When orthorhombic Ti4SiN2 (Cmcm, No. 63) is calculated with r2SCAN meta-GGA, the total magnetic moment per atom is 0.00 μ_B/atom.